Calculated properties

hydroxylated monoclinic HfO2(-111), with 2.3 terminal OH and 2.3 bridging OH per nm², Hf atom (in C9H17HfN2O3; bonded to 2 N and 5 C, and to 2 O of the surface) of the adsorbed product of the step O-Hf(C5H5)(NMe2)2* + O3 → O-Hf(C5H5)(NMe2)(NMeCH2-OOOH)* (earlier: HfCp(NMe2)3 binds at O-H and loses NMe2 as HNMe2), coverage 0.76 per nm²
functional: r2SCAN ΔSCF on r2SCAN+rVV10 geometries
remark: its lab check passed, but had no case like this; the product may have lower forms; less sure for a transition metal in a compound
ΔBE(Hf 4f7/2) vs. the substrate peak: -0.12 eV
initial-state part of BE(Hf 4f7/2) − BE(substrate Hf 4f7/2): 0.07 eV
final-state term of ΔE_B(Hf 4f7/2) relative to the substrate peak: -0.19 eV